Simulation summary

[LDA] monoclinic PdGeSe4 (space group P2/m), under biaxial strain of +1% in the (100) plane: density of states within about 0.2 eV of the Fermi level = 0.245 states/eV per atom
[PBEsol] tetragonal Ni4Cu3 (space group I4/mmm), lattice parameters set to Zn4Cu3 values: density of states within about 0.2 eV of the Fermi level = 1.219 states/eV per atom, spin polarisation near the Fermi level = -64.58 %, largest spin moment on one atom = 0.514 μB
[PBEsol] Zr3MoSe6 (space group R-3): density of states within about 0.2 eV of the Fermi level = 0.502 states/eV per atom, spin polarisation near the Fermi level = -11.39 %, largest spin moment on one atom = 0.879 μB
[vdW-DF-C09] hexagonal SrCuGe (space group P63/mmc): density of states within about 0.2 eV of the Fermi level = 0.907 states/eV per atom
[LAK] monoclinic TlGeTe3 (space group P21/m), under 2 GPa (remark: doubtful: the cells may differ in a second way, such as a distortion that only some of them made, so their differences needn't come from the stated change): density of states within about 0.2 eV of the Fermi level = 0.334 states/eV per atom
[r²SCAN] tetragonal CaLaSe2 (space group P4/mmm), under biaxial strain of +0.75% in the (001) plane: density of states within about 0.2 eV of the Fermi level = 0.357 states/eV per atom, mean Fermi velocity = 6.851 10⁵ m/s, energy relative to the unstrained cell = 1.580 meV/atom, mean in-plane stress, positive in tension = 1.187 GPa
[r2SCAN+SOC] orthorhombic Pd3S (space group Cmcm), +3% uniaxial strain parallel to [100]: density of states within about 0.2 eV of the Fermi level = 0.374 states/eV per atom
[PBEsol] rhombohedral WPtNi2Al4 (space group R3m): density of states within about 0.2 eV of the Fermi level = 0.550 states/eV per atom